| compound | symmetry | system | theory | remark | result |
|---|---|---|---|---|---|
| 4H-SiC | - | Zr on the Si site (ZrSi), in its lowest form at each charge | DD-r2SCAN | not checked against measurements | algebraically smallest eigenvalue of Pij, the elastic dipole tensor, in the 0 charge state (positive if the crystal expands) 11.5 eV; intermediate eigenvalue of the elastic dipole tensor in charge state 0 (positive for lattice expansion) 17.8 eV; highest principal component of the elastic dipole tensor, P_max (charge state 0, positive for expansion of the host) 17.8 eV |
| one adsorbed copper atom at a step with a triangular microfacet (B type) on the (111) surface of aluminum | - | - | r2SCAN+rVV10 | - | shortest distance to an Al atom at the bottom of the step 2.36 Å; absolute Hirshfeld spin moment at the foot of the step 0.00 μB |
| low-density amorphous structure of InGaZnO₄ at 5.53 grams per cubic centimetre | - | O atom (bonded to 2 In and 1 Ga; 1.96 Å from the defect) at interstitial H (charge -1; as a hydroxyl; nearest metals Zn at 2.6 Å, In at 2.8 Å, Ga at 2.9 Å, Ga at 2.9 Å and In at 3.1 Å) | r2SCAN | such values missed their lab check; a learned potential made the glass; it may ionize in a larger cell; metals trap two of the electrons, and in HSE06 such forms are almost never as stable as charge +1 | ¹⁷O quadrupole coupling C_Q (eQV_zz/h) 4.37 MHz; asymmetry parameter η of the electric field gradient tensor 0.49 |
| gas-phase dissociative electron attachment e⁻ + GeMe3 → GeMe2⁻ + CH3 | - | - | ωB97M-V//ωB97X-D3(BJ) | not checked against measurements | thermochemical threshold Eth(0 K) 1.54 eV |
| reaction HCOOH* → HCO* + OH* on Ru(0001) precovered with 1.3 PhEt per nm² | - | 1.59 nm² cell, PhEt: ethylbenzene | harmonic transition-state theory on optB88-vdW//rev-vdW-DF2 | the same calculation in rev-vdW-DF2 missed its lab check on clean surfaces' barriers; any barrier to entering the layer is left out | base-10 logarithm of the reaction probability per incident gas molecule at 300 °C, if not blocked by the layer 0.0 |
| zinc-blende BAs | - | F on the As site (FAs), neutral, F relaxed off the site, 1e20 defects/cm³, 300 K, relaxation-time approximation | HSE06 (partly with r2SCAN force constants) + T-matrix and Boltzmann transport | the same calculation in r2SCAN missed its lab check; from a small supercell, whose images affect the defect strongly | frequency below which phonons carry 50% of the heat 1.7 THz; mean free path below which phonons carry 50% of the heat 760 nm |
| a 2-atom Mo cluster on bare Si(100), with buckled dimers (p(2×2)) | - | lowest form found, unreacted with the surface | r2SCAN+rVV10 | this method missed its lab check; may include a change of the surface itself; rests on an intact structure that is metastable against reacting with the surface | energy gain per atom on clustering of isolated adatoms (positive if clustering is favourable) 0.46 eV; E_detach (one atom to an isolated adatom) 0.92 eV; E_form per atom (vs. bulk metal) 1.43 eV; Eb/n relative to isolated gas-phase atoms (positive = bound) 4.56 eV |
| wurtzite GaN | - | N vacancy, charge +3, no free-carrier scattering, averaged over directions | HSE06 (partly with r2SCAN force constants) + T-matrix and Boltzmann transport | the same calculation in r2SCAN missed its lab check on dopants that give free carriers; the defect's scattering is probably a little low; a lower structure may have been missed; this charge state may not be the stable one | lattice contribution to the thermal conductivity at 300 K with 1 × 10¹⁷ defects per cm³ 238 W m-1 K-1; lattice thermal conductivity at 300 K for a defect concentration of 1 × 10¹⁸ cm⁻³ 232 W m-1 K-1; 300 K lattice thermal conductivity at a defect density of 1E19 cm-3 193 W m-1 K-1; lattice contribution to the thermal conductivity at 300 K with 1 × 10²⁰ defects per cm³ 96.4 W m-1 K-1; lattice thermal conductivity (LTC) with 1 × 10^21 defects/cm^3 at T = 300 K 32.0 W m-1 K-1 |
| gaseous Al(OAc)2 | - | name: bis(acetato)aluminium | ωB97X-D3(BJ) | - | Hirshfeld partial charge on aluminum 0.36 e; Hirshfeld charge on each acetato ligand -0.18 e; Hirshfeld ρs(Al) 0.81; Hirshfeld spin population on each acetato ligand 0.09 |
| TiF₄ adsorbate on a substrate-free MoS₂ monolayer | - | coverage 0.72 per nm², intact | r2SCAN+rVV10 | - | total Bader charge summed over the adsorbate atoms, net of nuclear charge -0.05 e; change in vacuum level on adsorption 0.17 eV |
| Au₂Be | I4/mmm | r2SCAN structure | r2SCAN + spin-orbit coupling + Boltzmann transport with a constant relaxation time | the same calculation in r2SCAN missed its lab check on Hall coefficients for a constant mean free path; the mean Hall coefficient's sign depends on the scattering that is assumed | normal Hall coefficient at 295 K (low field along a, negative for n-type conduction) -0.496 ×10⁻¹⁰ m³/C; RH (ordinary, B → 0, B ∥ c, T = 295 K, negative if electron-like) -0.175 ×10⁻¹⁰ m³/C; ordinary Hall effect (OHE) coefficient averaged over orientations at 295 K (weak field, negative for electrons) -0.389 ×10⁻¹⁰ m³/C |
| hydroxylated monoclinic HfO2(-111), with 2.3 terminal OH and 2.3 bridging OH per nm² | - | Hf atom (in Br2Hf; bonded to 2 Br, and to 3 O of the surface) of the adsorbed product of the step O-H* + O-HfBr3* → (O)2HfBr2* + HBr (earlier: HfBr4 binds at O-H and loses Br as HBr), coverage 0.76 per nm² | r2SCAN ΔSCF on r2SCAN+rVV10 geometries | not checked against measurements; the product may have lower forms; less sure for a transition metal in a compound | Hf 4f7/2 XPS peak shift in binding energy, referenced to Hf with 4 bonded Br neighbours in HfBr₄ vapour -2.64 eV; initial-state contribution to the Hf 4f7/2 core-level shift relative to Hf bonded to 4 Br in gas-phase HfBr₄ -1.84 eV; final-state term of ΔBE(Hf 4f7/2) vs. gas-phase HfBr₄ (reference Hf bonded to 4 Br) -0.80 eV |
| Ir(111) (clean surface) | - | F atom (bonded to Ir of the surface; one of 2 alike) of reacted F2 (split into 2 × F (on Ir)), coverage 0.98 per nm² | PBEsol ΔSCF on r2SCAN+rVV10 geometries | its lab check passed, but had no case like this; other products may be lower | F 1s core-level binding energy (CLBE, Fermi-level reference, aligned to one measured peak) 681.94 eV |
| gas-phase dissociation MoMeCl3 → MoMeCl2 + Cl | - | - | ωB97M-V//ωB97X-D3(BJ) | not checked against measurements | ΔE_diss(0 K) 3.69 eV |
| perovskite modification of PbZrO₃ | - | stress-free, space group R3c | r2SCAN+rVV10 | not checked against measurements | normalised weight w_O at the valence band edge 0.70; normalised weight w_Pb at the valence band edge 0.29; Pb weight at the conduction band minimum (CBM) 0.64; O weight at the conduction band minimum (CBM) 0.29; Zr weight at the conduction band minimum (CBM) 0.07 |
| w-AlN | - | vacancy–Mg defect pair (VN–MgAl), in its lowest form at each charge | r2SCAN | not checked against measurements | lowest principal value of the elastic dipole tensor for q = +2, EF = E_VBM (positive = expansive) 8.9 eV; intermediate principal value of the force dipole tensor (elastic dipole, positive for dilation of the crystal) in the +2 charge state, EF at the valence band top 11.5 eV; highest principal component of the elastic dipole tensor, P_max (charge state +2, Fermi level at the valence band maximum, positive for expansion of the host) 22.7 eV |
| P_Si defect 1.9 Å beneath the Co/Si-terminated (110) surface of CoSi₂ | - | - | rev-vdW-DF2 | - | vertical position of P above the clean surface's outermost atoms -1.88 Å; off-site displacement of P 0.02 Å; minimum P–Co interatomic distance 2.20 Å; Bader charge of the phosphorus atom -0.21 e; largest host-lattice atomic displacement u_max 0.12 Å |
| BN | F-43m | (111) ISF, under 2% tensile biaxial strain in the plane | LDA on r2SCAN geometries | not checked against measurements | planar fault energy 246 mJ/m² |
| gas-phase DEA pathway from Nb(NH₂)₅ to the fragment anion NH₂⁻ and its neutral counterpart Nb(NH₂)₄ | - | - | r2SCAN-D4//ωB97X-D3(BJ) | not checked against measurements | thermochemical threshold Eth(0 K) 2.25 eV |
| interstitial H in the SiO₂/Si(110) interface region | - | 1.5 Å into the Si from interface 1, bonded to 2 Si at charge +1, bonded to 1 Si at charge -1, Fermi level at the VBM of Si, against H2 molecules | HSE06 | one site in one model; not checked against measurements | ΔEf, charge state +1 0.35 eV; ΔEf, charge state 0 1.65 eV |
| Cu(111) (clean surface) | - | C atom (bonded to 2 N, and to Cu of the surface) of intact adsorbed 1,3-dimethylimidazol-2-ylidene, coverage 1.14 per nm² | r2SCAN ΔSCF on r2SCAN+rVV10 geometries | its lab check passed, but had no case like this | C 1s core-level binding energy (CLBE, Fermi-level reference, aligned to one measured peak) 285.74 eV |
| aqueous cleavage of the Si-H bond of Si(SiH3)(CH3)(OH)-H (a cluster model of silicon with carbon) by water | - | 3 further explicit waters, in pure water, an alternative to the lowest path found, associative path | LC-ωPBE-D3(BJ)/SMD//B3LYP-D4 | this method missed its lab check | Gibbs free energy barrier at 25 °C (largest rise from the reactants or any preceding minimum) 121.2 kJ/mol |
| ZrN | Fm-3m | Cu migration by the vacancy mechanism, on N's site, paired with a vacancy of N | RPBE on r2SCAN geometries | not checked against measurements; activation energies built on it missed their lab check | 3D migration barrier 2.81 eV; highest saddle-point energy for solute jumps, relative to the most stable solute–vacancy pair 2.76 eV |
| gas-phase dissociative electron attachment e⁻ + ZnMe(O2CH) → Zn(O2CH)⁻ (rearranged) + CH3 | - | - | B2GP-PLYP-D3(BJ)//ωB97X-D3(BJ) | not checked against measurements | thermochemical threshold Eth(0 K) 1.12 eV |
| α-Al₂O₃ | - | O–Ge defect pair (Oᵢ–Ge_Al), charge -3 | r2SCAN | such values missed their lab check | ΔEB(O 1s) w.r.t. perfect bulk (initial-state approx., 1 atom, 0.4 Å from defect center) -2.12 eV; ΔEB(O 1s) w.r.t. perfect bulk (initial-state approx., 1 atom, 1.8 Å from defect center) -2.45 eV; ΔEB(O 1s) w.r.t. perfect bulk (initial-state approx., 1 atom, 2.3 Å from defect center) -1.85 eV; ΔEB(O 1s) w.r.t. perfect bulk (initial-state approx., 1 atom, 2.5 Å from defect center) -1.08 eV; ΔEB(O 1s) w.r.t. perfect bulk (initial-state approx., 1 atom, 2.6 Å from defect center) -1.88 eV; ΔEB(O 1s) w.r.t. perfect bulk (initial-state approx., 1 atom, 3.1 Å from defect center) -0.88 eV |
| hydroxylated wurtzite ZnO(0001), with 5.6 bridging OH per nm² | - | reaction O-H* + MoO2Cl2 → O-MoO2Cl* + HCl (first ligand exchange), 1.08 nm² cell | RPBE//r2SCAN+rVV10 | r2SCAN+rVV10 missed its lab check on barriers; a higher saddle may lie on the way; a more strongly bound state lies off this path; other bonds change too; the polar slab has an unscreened field | activation energy from the adsorbed state 1.13 eV; overall kinetic barrier for reaction and desorption (largest cumulative climb between any state and a later one) 1.13 eV |
| bare (010) surface of NiSi (space group Pnma, b < a and b < c) | - | C atom (bonded to H, N and C) of intact adsorbed pyridine, coverage 0.89 per nm² | RPBE ΔSCF on r2SCAN+rVV10 geometries | not checked against measurements; the thin slab distorts; the surface is metastable, as it has a lower form | core-level C 1s binding-energy shift (relative to C bonded to H, N and C in gaseous pyridine, after adding the adsorbate-free surface's work function) -1.71 eV |
| Co(iPr-dad)2 adsorbed on Co/Si-terminated CoSi(100) precovered with 20.5 Co per nm² | - | 1.56 nm² cell, iPr-dad: 1,4-diisopropyl-1,4-diazabutadiene | rev-vdW-DF2 | this method missed its lab check on clean surfaces | adsorption energy E_ads (negative = bound) -4.57 eV |
| gaseous HCO | - | name: formyl radical | binary-encounter-Bethe (BEB) theory on Hartree-Fock orbitals with an ωB97M-V threshold | not checked against measurements | total electron-impact ionization cross section Q_ion(70 eV) 3.26 Å²; total electron-impact ionization cross section Q_ion(100 eV) 3.33 Å²; total electron-impact ionization cross section Q_ion(200 eV) 2.83 Å²; total electron-impact ionization cross section Q_ion(500 eV) 1.75 Å²; total electron-impact ionization cross section Q_ion(1000 eV) 1.09 Å² |
| molybdenum interstitial in amorphous WN | - | relaxed from the largest voids, mean over sites | PBEsol on r2SCAN geometries | not checked against measurements; a learned potential made the glass | E_sol (ref. bulk Mo) -0.45 eV |
| rutile TiO2 | P42/mnm | vacancy of O, charge +1, spin 1/2, about Cs symmetry, nucleus: Ti with 5 O at 1.75 to 1.98 Å, 2.84 Å from the atom with the most spin | DD-PBE0 on HSE06 geometries | hardly checked against measurements for such a metal; the defect's images may have set the spin's place; much of the isotropic part may be the PAW potential's error; its structure isn't quite that of the measured centre; the orbital term is left out, and may be large | ⁴⁷Ti Fermi contact term a_iso -1.41 MHz |
| N on O's site in amorphous In-Ga-Zn oxide (In:Ga:Zn = 1:4:1) | - | at an O site originally bonded to Ga at 1.81 Å, Ga at 1.87 Å, Zn at 1.94 Å, Fermi level at the conduction band minimum, against ½N2 and ½O2 | HSE06 (relaxed in HSE06) | a learned potential made the glass; not checked against measurements, and a related check on crystals missed; one site in one model | ΔEf (charge +1) 5.93 eV; ΔEf (charge 0) 4.70 eV; ΔEf (charge -1) 3.60 eV |